Calculations on AlCu (P-6m2) with GGA-PBEsol (remark: doubtful) yield a mean density of states in a window of roughly ±0.4 eV centred on E_F of 0.234 states/eV per atom.